With r2SCAN, we obtain for Si7C (space group Amm2) (applied [100]–[001] shear of +2.25%) a mean distance to the nearest neighbour of 2.139 Å, a shortest distance from C to its first shell of neighbours of 1.994 Å and a longest distance from C to its first shell of neighbours of 2.169 Å. Calculations on BiGa2Al3As6 (space group P3m1) (in the InGa2Al3As6 lattice) with r2SCAN (remark: without LO-TO splitting) yield a top optical phonon of 381 cm-1. With AM05, we obtain for InAl2PAs2 (space group I-4m2) a calculated smallest direct gap of 1.208 eV. With r2SCAN, we obtain for TiVCr4 (space group F-43m) (in the TiTaCr4 lattice) a mean distance to the nearest neighbour of 2.562 Å and a mean distance from the V site to its 16 nearest neighbours of 2.874 Å. With HSE06, we obtain for HfZrMoGa (space group P4mm) (remark: without LO-TO splitting) a top optical phonon of 231 cm-1. Calculations on BiSO3F (space group P21/m) with PBEsol yield a lattice constant a of 4.553 Å, a lattice constant b of 7.099 Å, a lattice constant c of 6.504 Å, a density of 4.893 g/cm³, a mean distance to the nearest neighbour of 1.769 Å and a β of the conventional cell of 95.92 °. With PBEsol, we obtain for Cd3ZnO4 (space group Pm) an energy of formation of -1.11 eV/atom. With r2SCAN+SOC, we obtain for BeZn2Te3 (space group P3m1) (at 2 GPa) a calculated smallest direct gap of 2.156 eV. Calculations on InAlS3 (space group R3c) with PBEsol yield a mean electron mass of 0.14 m_e. Calculations on ZrVNb2N4 (space group P3m1) with r2SCAN yield an energy of formation of -1.36 eV/atom. With PBEsol, we obtain for CaSc2ZrO6 (space group R-3) (remark: without LO-TO splitting) a top optical phonon of 690 cm-1. With r2SCAN+rVV10, we obtain for AuScS2 (space group R-3m) a volume of 22.4 Å³/atom. Calculations on SrCa3Ge4 (space group Cm) ([100] axis strained uniaxially by +2%) with PET-OMAD-S (machine-learned potential) yield a lowest optical phonon at the zone centre (negative if imaginary) of 79.53 cm⁻¹. With r2SCAN, we obtain for Cs2V2TeSSe4 (space group P1) a mean distance from Te to its 2 nearest neighbours of 2.558 Å. With PBEsol, we obtain for MnB4 (manganese tetraboride) (space group Pnnm) a calculated band gap of 0.00 eV. With SevenNet-0 (machine-learned potential), we obtain for YSc3Ag4 (space group P4/mmm) a bulk modulus of 69 GPa.